| Compound | Symmetry | System | Method | Remark | Result |
|---|---|---|---|---|---|
| Ta5N6 | P63/mcm | Ga on Ta's site, the lowest of the inequivalent sites | optB86b-vdW on r2SCAN geometries | not checked against measurements | Ga impurity formation energy, referenced to bulk Ga and bulk Ta 2.13 eV |
| AuAl2 | Fm-3m | Ar trapped at a vacancy of Au, Ar next to 8 Al, including the vacancy's formation, Ar taken from Ar gas, removed Au referred to the pure element | RPBE on rescaled r2SCAN geometries | not checked against measurements | E_sol (no ZPE) 6.95 eV; ZPE-corrected solution energy (ZPE from r2SCAN) 6.98 eV |
| Ta2C | P-3m1, trigonal | antimony incorporated on the tantalum sublattice (Sb(Ta)), chemical potentials bounded by the elemental phases or spontaneous vacancy formation, competing compounds not considered | optB86b-vdW on r2SCAN geometries | not checked against measurements | solution energy of Sb under Ta-rich conditions, relative to bulk Sb 3.91 eV; solution energy of Sb under C-rich conditions, relative to bulk Sb 2.91 eV |
| Ta | Im-3m, cubic | potassium substitutional (K(Ta)) | optB86b-vdW on r2SCAN geometries | not checked against measurements; may not be converged with the cell's size | K defect formation energy (reference: elemental bulk K) 5.98 eV |
| Nb4N3 | I4/mmm | Ni on Nb's site, the lowest of the inequivalent sites | optB86b-vdW on r2SCAN geometries | not checked against measurements | Ni impurity formation energy, referenced to bulk Ni and bulk Nb 2.56 eV |
| Ti2AlC | P63/mmc | F trapped at a vacancy of Ti, F next to 3 Ti, one Al atom moved from its own site to a site of Ti, including the vacancy's formation, F taken from HF with release of H2, removed Ti referred to the pure element | r2SCAN+rVV10 on rescaled r2SCAN geometries | not checked against measurements | E_sol (no ZPE) 2.25 eV; ZPE-corrected solution energy (ZPE from r2SCAN) 2.19 eV |
| additional iridium atom in the amorphous La2Hf2O7 matrix | - | charge state -1, E_F at midgap, averaged over the lowest-energy site of each cell | HSE06 on r2SCAN geometries | not checked against measurements; a learned potential made the glass | E_sol (ref. free Ir atom) -3.00 eV |
| VC | Fm-3m, cubic | B bound to the V vacancy, B (4 C neighbours), off-lattice host C, energy incl. vacancy formation, μ_B = α-rhombohedral B, μ_V = pure V | RPBE on rescaled r2SCAN geometries | not checked against measurements; run without spin, though r2SCAN would give the crystal moments | E_sol (no ZPE) 3.07 eV |
| Ni3Si | Pm-3m, cubic | Ar bound to the Ni vacancy, Ar (neighbours: 11 Ni, 1 Si), one Si shifted to an Ni site, energy incl. vacancy formation, Ar referenced to gaseous Ar, removed Ni to the pure element | PBEsol on rescaled r2SCAN geometries | not checked against measurements | E_sol (no ZPE) 8.50 eV; ZPE-corrected solution energy (ZPE from r2SCAN) 8.54 eV |
| NbSi2 | P6222 | Co on Nb's site, rich limits set by the pure elements or spontaneous vacancies, ignoring other compounds | optB86b-vdW on r2SCAN geometries | not checked against measurements | solution energy of Co under Nb-rich conditions, relative to bulk Co 2.06 eV; solution energy of Co under Si-rich conditions, relative to bulk Co 0.46 eV |
| MoP | P-6m2 | B trapped at a vacancy of Mo, B next to 3 P and 3 Mo, including the vacancy's formation, B taken from α-rhombohedral B, removed Mo referred to the pure element | r2SCAN+rVV10 on rescaled r2SCAN geometries | not checked against measurements | E_sol (no ZPE) 4.03 eV |
| ScAl | Pm-3m, cubic | germanium incorporated on the aluminum sublattice (Ge(Al)), chemical potentials bounded by the elemental phases or spontaneous vacancy formation, competing compounds not considered | PBEsol on r2SCAN geometries | not checked against measurements | solution energy of Ge under Sc-rich conditions, relative to bulk Ge -1.19 eV; solution energy of Ge under Al-rich conditions, relative to bulk Ge -0.26 eV |
| ZrC | Fm-3m | O trapped at a vacancy of C, O next to 6 Zr, including the vacancy's formation, O taken from H2O with release of H2, removed C referred to the pure element | RPBE on rescaled r2SCAN geometries | not checked against measurements | E_sol (no ZPE) -1.61 eV; ZPE-corrected solution energy (ZPE from r2SCAN) -1.84 eV |
| TaN | P-6m2, hexagonal | S bound to the N vacancy, S with 6 Ta and 8 N neighbors, including N vacancy formation, chemical potentials from gaseous S2 for S and the pure element for N | r2SCAN+rVV10 on rescaled r2SCAN geometries | not checked against measurements | E_sol (no ZPE) 2.29 eV; ZPE-corrected solution energy (ZPE from r2SCAN) 2.36 eV |
| borosilicate glass (Si30B8O72 model, Si:B = 15:4) | - | one He atom, at the minimum-energy site of one simulation cell, centre 3.18 Å from the closest atom of the guest-free glass, closest contact He···O = 3.19 Å | r2SCAN+rVV10 | not checked against measurements; the glass is a bond-switching model | E_sol (vs. free gas, < 0 if bound) -0.05 eV; solution-energy zero-point correction ΔE_ZPE 0.01 eV |
| Ni2Al3 | P-3m1 | I trapped at a vacancy of Ni, I next to 4 Ni and 5 Al, one Al atom moved from its own site to a site of Ni, including the vacancy's formation, I taken from I2 gas, removed Ni referred to the pure element | RPBE on rescaled r2SCAN geometries | not checked against measurements | E_sol (no ZPE) 5.07 eV; ZPE-corrected solution energy (ZPE from r2SCAN) 5.09 eV |